r²SCAN+rVV10 predicts that the (011̄2) surface of rhombohedral Zn₃RuSc₂ (R3̄m) has a work function of 3.76 eV.

DFT (r2SCAN) predicts that the (201) surface of orthorhombic In₂Mg₃Ge₃ (Pnma) has a work function of 4.35 eV.

DFT (r2SCAN) gives the (010) surface of orthorhombic AlBa₂Ge₂ (Ibam) a work function of 2.53 eV.

DFT (r2SCAN) predicts that the (105) surface of tetragonal Cu₂MgGe₂ (I4/mmm) has a work function of 4.31 eV.

DFT-LDA gives the (001) surface of tetragonal Nb₃S₂ (I4/mmm) a work function of 4.32 eV.

r²SCAN+rVV10 predicts that the (332) surface of tetragonal PdZr₂ (I4/mcm) has a work function of 3.95 eV.

DFT (r2SCAN) gives the (0001) surface of hexagonal ZnPdBa (P6₃/mmc) a work function of 1.94 eV.

DFT (r2SCAN) gives the (131) surface of PdIn3 (Cmcm) a work function of 4.14 eV.

DFT (r2SCAN) gives the (111) surface of orthorhombic NbSi₂ (Cmcm) a work function of 4.42 eV. In experiments on NbSi2 (P6222), the work function is 4.2 eV.

r²SCAN+rVV10 predicts that the (112) surface of orthorhombic Ru₂YSiC (Cmcm) has a work function of 4.19 eV.

DFT (PBEsol) predicts that the (101) surface of tetragonal Al₂Pt₂La (P4/nmm) has a work function of 3.27 eV.

DFT (r2SCAN) predicts that the (001) surface of orthorhombic CuNi₂Ti (Pmmn) (without spin polarization) has a work function of 4.74 eV.